DFT results

With r2SCAN meta-GGA, we obtain for YCoFeSi2 (I-4m2) a formation enthalpy of -0.7 eV atom⁻¹.
Calculations on CrW₄ (R-3m, #166) with vdW-DF-cx yield a DOS within ~0.4 eV of E_F of 0.608 states/eV per atom.
Calculations on Au₂ScTi (Pmm2, #25) (3/3 superlattice) with DFT (PBEsol) yield a mean Sc–neighbor distance (12 nearest neighbors) of 2.975 Å.
Calculations on NTi₃Tl (Pm-3m, #221) with r2SCAN meta-GGA yield a formation enthalpy of -0.9 eV atom⁻¹.
Calculations on ZnCd5Se2Te4 (P3m1) with SCAN+rVV10 (remark: doubtful: it includes the strain energy of another functional's geometry) yield a formation enthalpy of -0.5 eV atom⁻¹.
Calculations on 6R-S₂Ta (R3m, #160) with rVV10 yield a theoretical VBM–CBM gap of 0.0 eV.
Calculations on CoCu₂ (Cmcm, #63) with DFT (PBEsol) yield a mass per unit volume of 9.304 g/cm3, an average nearest-neighbor distance of 2.424 Å, a unit-cell edge length a of 7.490 Å, a unit-cell parameter b of 4.358 Å, a lattice constant c of 4.068 Å and a mean Co–neighbor distance (12 nearest neighbors) of 2.497 Å.
With SevenNet-l3i5 (machine-learned potential), we obtain for CoPdMnNi (P3m1) (3 + 3 superlattice) a formation enthalpy of 0.1 eV atom⁻¹.
With PBEsol+DMFT, we obtain for L12 Co₃Pt a largest long-lived d-shell local moment in the paramagnetic state of 0.900 μB, a largest equal-time local magnetic moment of any d shell of 1.669 μB and a quasiparticle mass renormalisation of 2.356.
Calculations on CrGe₂MoO₄ (R-3m, #166) (1/1 superlattice) with DFT (PBEsol) yield a formation enthalpy of -1.4 eV atom⁻¹.
Calculations on H₂In₂SSe (P-1, #2) (2/2 superlattice) with rSCAN yield a directional harmonic mean hole mass ⟨1/m_h*⟩⁻¹ of 2.305 mₑ.
Calculations on NTiW₂ (P4/nmm, #129) with r2SCAN meta-GGA yield a theoretical VBM–CBM gap of 0.0 eV.
With DFT (PBEsol), we obtain for Pb₃SSeSn₃Te₄ (P1, #1) (2/2 superlattice) a mean atomic volume of 30 Å³/atom.
Calculations on ordered Sn₀.₂₅Si₀.₇₅ (I-42d, #122) with GFN1-xTB (tight binding) yield a mean atomic volume of 24 Å³/atom.
With r2SCAN meta-GGA, we obtain for PdCuIn2Bi (P3m1) a formation enthalpy of -0.1 eV atom⁻¹.
With HSEsol, we obtain for TiZnGa (P63/mmc) a mean atomic volume of 15 Å³/atom.